Calculated properties

Formula & Space group & Case & Method & Remark & Total magnetization of the cell [μB] & Largest local spin magnetic moment μ$_{spin}$ [μB] \\
\hline
Ga7Te10 & R32 & Mo substituting for Te (site 2 of 5), 1 in 20 & r2SCAN & - & 4 & 3.242 \\
BaHf2O5 & C2/m & H substituting for O (site 5 of 8), 1 in 30 & r²SCAN+D3(BJ)-ATM & doubtful & 0.333 & 0.035 \\